First-principles data

crystal	space group	case	functional	remark	result
corundum-type chromia	-	-	vdW-DF-cx	-	net magnetic moment 0.00 μB/atom
Ge2Ga2Te5	P-3m1	-	PBE	doubtful	density of states within about 0.2 eV of the Fermi level 0.350 states/eV per atom
In3GaSe4	Pm	-1.2% uniaxial strain along [100]	PET-OMat-S+D3(BJ) (machine-learned potential)	-	energy relative to the unstrained cell 0.723 meV/atom; uniaxial stress, positive in tension -0.693 GPa
Pb2TiSnO6 (lead titanium tin oxide)	P4mm	-	MACE-MPA-0 (machine-learned potential)	-	lowest optical phonon at the zone centre (negative if imaginary) -92.94 cm⁻¹